Computed values

Compound	Case	Method	Remark	Initial-state contribution to the mean oxygen 1s binding-energy shift from the same atoms in the absence of the defect [eV]
a-InGaO (In:Ga = 1:5)	14 O atoms (those within 4 Å of the defect) at an O vacancy holding one H (charge +1; as H on metal; the missing O was bonded to 1 In and 2 Ga; nearest metals Ga at 1.6 Å, Ga at 2.0 Å, In at 2.5 Å, Ga at 3.3 Å and Ga at 3.6 Å)	r2SCAN	not checked against measurements; a learned potential made the glass; without the cell's charged background, about 0.2 eV higher per unit of positive charge	0.21
amorphous In-Ga-Zn oxide (In:Ga:Zn = 5:1:6)	16 O atoms (those within 4 Å of the defect) at an O vacancy with one H 2.7 Å away (charge -1; as H on metal; the missing O was bonded to 1 In, 1 Ga and 1 Zn; the metals nearest to the vacant site are Ga at 1.6 Å, Zn at 1.7 Å, In at 2.3 Å, Zn at 3.2 Å and Zn at 3.7 Å)	r2SCAN	not checked against measurements; a learned potential made the glass; it may ionize in a larger cell; metals trap two of the electrons, and in HSE06 such forms are almost never as stable as charge +1; without the cell's charged background, about 0.2 eV higher per unit of positive charge	-0.18
In-Ga-Zn oxide (amorphous, 3:2:1 metal atomic ratio)	11 non-hydroxyl O atoms (those within 4 Å of the defect) at interstitial H (charge -1; as a hydroxyl; nearest metals Zn at 2.4 Å, Zn at 2.6 Å, Ga at 2.7 Å, In at 2.7 Å and In at 3.0 Å)	r2SCAN	not checked against measurements; a learned potential made the glass; metals trap two of the electrons, and in HSE06 such forms are almost never as stable as charge +1; includes a lasting rearrangement of the glass; without the cell's charged background, about 0.2 eV higher per unit of positive charge	-0.24
amorphous Ga-Zn oxide (Ga:Zn = 1:2)	11 O atoms (those within 4 Å of the defect) at an O vacancy (charge 0; the missing O was bonded to 1 Ga and 2 Zn; nearest metals Zn at 1.3 Å, Ga at 1.6 Å, Zn at 2.2 Å, Zn at 3.4 Å and Ga at 3.4 Å)	r2SCAN	not checked against measurements; a learned potential made the glass	0.02
In-Ga-Zn oxide (amorphous, 10:1:1 metal atomic ratio)	10 O atoms (those within 4 Å of the defect) at an O vacancy holding one H (charge +1; as H on metal; the missing O was bonded to 3 In and 1 Ga; nearest metals Ga at 1.8 Å, In at 2.2 Å, In at 2.5 Å, In at 2.8 Å and In at 3.6 Å)	r2SCAN	not checked against measurements; a learned potential made the glass; the structure isn't a minimum in HSE06; without the cell's charged background, about 0.2 eV higher per unit of positive charge	0.08
a-InZnO (In:Zn = 5:1)	12 O atoms (those within 4 Å of the defect) at an O vacancy holding one H (charge -1; as H on metal; the missing O was bonded to 3 In; nearest metals In at 1.7 Å, In at 2.0 Å, In at 2.3 Å, In at 2.9 Å and Zn at 3.4 Å)	r2SCAN	not checked against measurements; a learned potential made the glass; the structure isn't a minimum in HSE06; it may ionize in a larger cell; metals trap two of the electrons, and in HSE06 such forms are almost never as stable as charge +1; without the cell's charged background, about 0.2 eV higher per unit of positive charge	-0.12
a-InZnO (In:Zn = 1:3)	16 O atoms (those within 4 Å of the defect) at an O vacancy holding one H (charge -1; as H on metal; the missing O was bonded to 1 In and 3 Zn; nearest metals Zn at 1.9 Å, Zn at 2.1 Å, Zn at 2.1 Å, In at 2.2 Å and Zn at 3.1 Å)	r2SCAN	not checked against measurements; a learned potential made the glass; it may ionize in a larger cell; metals trap two of the electrons, and in HSE06 such forms are almost never as stable as charge +1; without the cell's charged background, about 0.2 eV higher per unit of positive charge	-0.02
In-Ga-Zn oxide (amorphous, 1:3:6 metal atomic ratio)	11 non-hydroxyl O atoms (those within 4 Å of the defect) at interstitial H (charge -1; as a hydroxyl; nearest metals Zn at 2.4 Å, Ga at 2.4 Å, Zn at 2.5 Å, Zn at 2.6 Å and Ga at 2.6 Å)	r2SCAN	not checked against measurements; a learned potential made the glass; metals trap two of the electrons, and in HSE06 such forms are almost never as stable as charge +1; includes a lasting rearrangement of the glass; without the cell's charged background, about 0.2 eV higher per unit of positive charge	-0.12
a-InGaO (In:Ga = 3:1)	21 non-hydroxyl O atoms (those within 4 Å of the defect) at an O vacancy holding two H (charge +2; as one H on metal and a hydroxyl; the missing O was bonded to 2 In and 2 Ga; nearest metals Ga at 1.8 Å, In at 2.4 Å, Ga at 2.4 Å, In at 2.4 Å and Ga at 3.4 Å)	r2SCAN	not checked against measurements; a learned potential made the glass; without the cell's charged background, about 0.2 eV higher per unit of positive charge	0.08
In-Ga-Zn oxide (amorphous, 2:1:3 metal atomic ratio)	12 non-hydroxyl O atoms (those within 4 Å of the defect) at interstitial H (charge +1; as a hydroxyl; nearest metals Zn at 2.4 Å, In at 2.5 Å, Zn at 2.7 Å, In at 2.7 Å and Ga at 3.0 Å)	r2SCAN	not checked against measurements; a learned potential made the glass; includes a lasting rearrangement of the glass; without the cell's charged background, about 0.2 eV higher per unit of positive charge	0.12